Calculated properties

Crystal	Symmetry	Method	Volume [Å³/atom]
LiZn2CoMn2O8	P212121	r2SCAN+U	10
hexagonal Li₃NbO₃	P6₃/mmc, no. 194	r²SCAN	12